Calculated properties

- MgZn3Se4 [P-43m], Sn on Zn's site, an ordered alloy, with the pure elements as reservoirs: rev-vdW-DF2 with HSE06 band edges (remark: not checked against measurements) defect formation energy E^f for a mid-gap Fermi level 1.66 eV, most stable charge state with the Fermi level at midgap 1 e
- GaAlSb2 [P-4m2], Mn on Al's site, an ordered alloy, with the pure elements as reservoirs: hybrid DFT (HSE06) (remark: a hybrid suits this metal reservoir poorly; not checked against measurements) defect formation energy E^f for a mid-gap Fermi level 0.06 eV, most stable charge state with the Fermi level at midgap -1 e, defect formation energy at the valence band maximum (q = 0) 0.47 eV, defect formation energy at the valence band maximum (q = -1) 0.61 eV